Within MGGAC, a vanadium dopant on a niobium site in Nb₂CSi (P6₃/mmc) (substituted fraction x = 1/16) is found to have an average DOS within approximately ±0.4 eV of the Fermi level of 0.372 states/eV per atom.